First-principles data

Compound & System & Method & Remark & Result \\
\hline
N_O with added H near the a-Al$_{2}$O$_{3}$/a-In$_{3}$GaZn$_{2}$O$_{8}$ interface & 2.4 Å into the amorphous In3GaZn2O8 from interface 1 & r2SCAN meta-GGA & one site in one model; one charge is only metastable; the glass itself may hold the carrier; the passivant doesn't stay bonded at the defect; the same calculation in HSE06 missed its lab check & transition level above valence band of amorphous In3GaZn2O8 (+1/0) -0.25 eV \\
interstitial-type O defect near the boundary of non-crystalline HfO$_{2}$ on non-crystalline In$_{3}$GaZn$_{2}$O$_{8}$ & 4.3 Å into the amorphous In3GaZn2O8 from interface 2, bonded to 1 In + 2 O at charge +2, bonded to 3 In + 1 Zn at charge -2 & HISS & one site in one model; not converged with the cell's size; its depth differs with its charge; the same calculation in HSE06 missed its lab check & transition level above valence band of amorphous In3GaZn2O8 (+2/0) 1.13 eV \\